underdense amorphous InGaZnO₄ of density 5.53 g/cm³, O atom (neighbours Zn at 1.91 Å (which has 4 O), Ga at 1.94 Å (5 O), In at 2.06 Å (5 O)), no defects, quench #1, broadening = 1 eV, energy calibrated to expt. ZnO peak; r²SCAN with half a core hole (remark: such values missed their lab check; a learned potential made the glass); onset of the O K-edge absorption (where the cross-section reaches 0.25 Mb): 531.05 eV; centroid of the O K-edge absorption (over 528 to 548 eV): 538.84 eV; peak energy of the O K-edge absorption (1st of 4 peaks): 534.5 eV; peak energy of the O K-edge absorption (2nd of 4 peaks): 539.0 eV; peak energy of the O K-edge absorption (3rd of 4 peaks): 541.1 eV; peak energy of the O K-edge absorption (4th of 4 peaks): 546.1 eV